First-principles data

rhombohedral Ir2Ti3Zr3 in R32 / r²SCAN / atomic volume 17.8 Å^3/atom